{"compound": "Ru(CH2CHCHCH2)(CO)3 on Ru(0001) with 7.5 preadsorbed CO per nm²", "system": "1.59 nm² cell", "method": "r2SCAN+rVV10//rev-vdW-DF2", "remark": "the same calculation in rev-vdW-DF2 missed its lab check on clean surfaces; a ligand is bound by another atom than usual; it binds differently on the clean surface", "weakening of adsorption relative to the clean surface (positive if weaker) [eV]": 1.15}